When the (11-20) surface of Ta2W3Mo4 (P-3m1) (6.7 Å film) is calculated with HSE06, the density of electronic states g(E) within roughly 0.2 eV on either side of the Fermi level is 0.704 states/eV per atom.